First-principles data

Crystal; Method; Shortest interfacial contact distance [angstrom]; Interface dipole potential [eV]
V₂C(010)/hexagonal BN(0001); r²SCAN+rVV10; 2.19; 0.35
FeSn(0001)/hexagonal GaN(101̄0); r²SCAN+rVV10; 2.17; 0.06